Calculated properties

beta-silicon nitride, carbon-vacancy pair (C_Si–V_N), charge 0, spin 1/2, on the N site with 3 Si at a mean 1.73 Å, about Cs symmetry, nucleus: N with 1 C at 1.45 Å and 2 Si at 1.76 Å, 1.45 Å from the atom with the most spin / r2SCAN on HSE06 geometries (remark: the sign means little, as η is near 1) / ¹⁴N nuclear quadrupole coupling constant -3.20 MHz
wurtzite AlN (P63mc), C on N's site, charge 0, spin 1/2, about Cs symmetry, nucleus: N with 4 Al at 1.89 to 1.92 Å, 3.08 Å from the atom with the most spin / r2SCAN on HSE06 geometries / ¹⁴N nuclear quadrupole coupling constant 0.46 MHz / net spin within the atom's Voronoi cell 0.064 electrons
gallium nitride (GaN), nickel substitutional on gallium (Ni_Ga), charge -1, spin 1, about C1 symmetry, nucleus: N with 3 Ga at 1.90 to 1.92 Å and 1 Ni at 2.01 Å, 2.01 Å from the atom with the most spin, the higher in isotropic coupling's size of 2 such / r2SCAN on HSE06 geometries / ¹⁴N nuclear quadrupole coupling constant -0.71 MHz / net spin within the atom's Voronoi cell 0.085 electrons
sinoite (disilicon dinitride oxide), oxygen–silicon divacancy (V_O–V_Si), charge -1, spin 1/2, about C1 symmetry, nucleus: N with 2 Si at 1.63 Å, 3.05 Å from the atom with the most spin / HSE (remark: the sign means little, as η is near 1) / ¹⁴N nuclear quadrupole coupling constant 0.89 MHz / asymmetry parameter of the electric-field-gradient (EFG) tensor 0.93
h-boron nitride, vacancy-hydrogen pair (V_B–Hᵢ), at the measured lattice, charge 0, spin 1, about C2v symmetry, nucleus: N with 3 B at 1.44 to 1.45 Å, 2.36 Å from the atom with the most spin, mean of 2 alike, the lower in isotropic coupling's size of 2 such / r2SCAN on HSE06 geometries / ¹⁴N nuclear quadrupole coupling constant -0.33 MHz / net spin within the atom's Voronoi cell 0.050 electrons
θ-Al2O3 (C2/m), N on O's site, charge 0, spin 1/2, on the O site with 3 Al at a mean 1.79 Å, about Cs symmetry, nucleus: N with 3 Al at 1.82 to 1.91 Å, part of the defect and with the most spin / r2SCAN on HSE06 geometries / ¹⁴N nuclear quadrupole coupling constant 5.54 MHz / net spin within the atom's Voronoi cell 0.839 electrons